DFT results

According to SevenNet-l3i5 (machine-learned potential), BrHOSr (space group C2/m, No. 12) has a G_Hill of 9.36 GPa, an E_VRH of 25.06 GPa, a Poisson's ratio (Voigt–Reuss–Hill average) of 0.339, a longitudinal wave velocity of the polycrystalline aggregate of 3.287 km s⁻¹, a speed of sound (shear waves, polycrystal) of 1.624 km s⁻¹ and a Debye temperature (elastic) of 194.9 K.

At the DFT-PBEsol level, Cd2Hg2ZnSe3S2 (space group Cm) (+1% biaxial strain in the (100) plane) shows an atomic volume of 26 Å³/atom.